Computed values

With r2SCAN+rVV10, we obtain for hexafluoroacetylacetone (enol) adsorbed on AlN(0001), with NH2 on three in four of the top Al atoms and NH3 on the rest (coverage 1.00 per nm², reacted: split into C5HO2F6 (unbound) and H (on N), 1 O-H bond opened) (remark: not checked against measurements; the slab has an unscreened polarization field; other products may be lower) a reactive adsorption energy from the gas (negative if exothermic) of -1.40 eV. Calculations on HCl adsorbed on hydroxylated α-Al2O3(0001), with 15.3 bridging OH per nm² (coverage 0.73 per nm², reacted: split into Cl (unbound) and H (on O), 1 Cl-H bond opened) with ωB97M-V//r2SCAN+rVV10 (remark: not checked against measurements; other products may be lower) yield a reactive adsorption energy from the gas (negative if exothermic) of -0.92 eV. Calculations on H2S on bare beta-Mo2N(001) (coverage 0.69 per nm², reacted: split into S (on Mo) and 2 × H (on Mo), 2 S-H bonds opened) with RPBE (remark: the same calculation in r2SCAN+rVV10 missed its lab check; the surface is metastable, as it has a lower form; other products may be lower) yield a reactive adsorption energy from the gas (negative if exothermic) of -2.85 eV. With r2SCAN+rVV10, we obtain for CH2 on α-quartz SiO2(0001) with 9.7 geminal silanols per nm² (coverage 0.70 per nm², reacted: CH3O (with OH from the surface, on Si)) (remark: this method missed its lab check; other products may be lower) a reactive adsorption energy from the gas (negative if exothermic) of -2.53 eV.